Computed values

formula, symmetry, case, theory, electron work function [eV]
hexagonal PdBaAs, P-6m2, "(10-11) surface plane, top layer Pd, then Ba", r2SCAN+rVV10, 3.40
LaMg2AuGa, I4mm, "(001) surface, ending in Au over 2 Mg", DFT-r2SCAN, 3.97
Fe3Pt, Fm-3m, "(111) surface, ending in Fe over Fe and Pt", DFT-r2SCAN, 3.66
orthorhombic ZnPdLaCa, Amm2, "(1 0 0) surface plane, top layer LaZn, then CaPd", DFT-r2SCAN, 2.91
monoclinic Cr2Yb2C3, C2/m, "(2 0 -1) surface plane, top layer Yb, then C", DFT-r2SCAN, 2.94
rhombohedral MnYBa3S6, R-3c, "(11-20) surface plane, top layer 2 Ba, then 2 S", r2SCAN+rVV10, 3.21
tetragonal PdHf2Sb3, P-4m2, "(1 0 1) surface plane, top layer half a plane of Sb, then Sb and Pd", DFT-r2SCAN, 4.72
tetragonal Mn3Ge5, P-4n2, "(0 0 1) surface plane, top layer MnGe2, then Mn", DFT-r2SCAN, 4.24
rhombohedral GaCr, R-3m, "(02-21) surface plane, top layer 2 Ga, then 2 Cr", DFT-r2SCAN, 4.11
monoclinic Mn6N, C2/m, "(0 1 0) surface plane, top layer Mn2N, then 2 Mn", DFT-r2SCAN, 3.40
YCu4Al8, I4/mmm, "(110) surface, ending in YCu2 over 2 Al", DFT-r2SCAN, 3.38
BaIr2Cu, R3m, "(01-12) surface, ending in Cu over BaIr", DFT-r2SCAN, 3.50
rhombohedral Ga5Ba6O, R-3c, "(10-14) surface plane, top layer Ba, then Ba", DFT-r2SCAN, 2.13
α-Sn4Ir, -, "(10-10) surface plane, top layer Sn, then Sn and IrSn2", DFT-r2SCAN, 4.31
hexagonal Sn3Pr5, P63/mcm, "(0001) surface plane, top layer 2 Pr, then Pr3Sn3", DFT-r2SCAN, 2.32
rhombohedral Pt3B2, R-3c, "(10-11) surface plane, top layer Pt, then B", DFT-r2SCAN, 5.40